GFN1-xTB (tight binding) gives ordered Ge$_{0.25}$Si$_{0.75}$ (space group C2/m) a lowest optical phonon frequency at Γ (imaginary shown as negative) of 78.05 1/cm.